Simulation summary

[r2SCAN+rVV10] alpha-cristobalite SiO₂ (101) surface carrying 4.9 × 10¹⁴ single silanols/cm², band of the skeletal bend at N bonded to two C, Hf and N (mixed with the skeletal bend at Hf bonded to two Cl, two N and two O; 2 modes per cell) at the reacting site after the step O-HfCl3* + Me2NNH2 → O-HfCl2(NHNMe2)* + HCl (earlier: HfCl4 binds at O-H and loses Cl as HCl), simulation cell of 1.6 nm² (remark: not checked against measurements; the product may have lower forms): infrared intensity I_⊥ (per cell, field perpendicular to the surface plane) = 11 km/mol